Computed values

CdAl4As4S (R3m) by DFT-PBEsol (remark: doubtful) => electron effective mass m* 0.12 m₀
Al3PAs2 (I-4m2) by DFT-PBE (remark: without LO-TO splitting) => maximum zone-center phonon frequency (no LO-TO splitting) 416 1/cm
NbPBr (P3m1) by rev-vdW-DF2 => average volume per atom 21.6 Å^3/atom
TaNbP2 (Pmm2) by MACE-MPA-0 (machine-learned potential) => average volume per atom 15.5 Å^3/atom
hexagonal close-packed Os by rev-vdW-DF2 (remark: without LO-TO splitting) => maximum zone-center phonon frequency (no LO-TO splitting) 222 1/cm
Hf5CN4 (R-3m), -1.5% uniaxial strain along [1-100] by DFT-PBE => a 3.194 Å, unit-cell parameter c 39.58 Å, mass per unit volume 13.56 g/cc, average nearest-neighbor distance 2.254 Å, minimum distance from N to its nearest neighbors 2.248 Å, longest N bond length in the first coordination shell 2.320 Å
Li2TaNbO6 (R-3), (11-20) in-plane biaxial strain of -4.5% by PBE0@PBE => calculated direct band gap 5.359 eV
NbTi3Si4 (Pmmm) by DFT-PBE => average volume per atom 15.0 Å^3/atom